{"formula": "Mg3GeTe4", "sg": "I-42m, No. 121", "xc": "TM", "me* [mₑ]": 0.47}
{"formula": "ordered Cd0.4Zn0.6Se0.6Te0.4", "sg": "R3m, No. 160", "xc": "PBEsol", "formation enthalpy [eV/atom]": -0.5}
{"formula": "TiVGe", "sg": "I4/mmm, No. 139", "xc": "HSE06", "bulk modulus [GPa]": 169}
{"formula": "BaIrPdO6", "sg": "P312, No. 149", "case": "biaxially strained by -0.8% in the (0001) plane", "xc": "MS1", "net spin moment [μ_B/atom]": 0.3}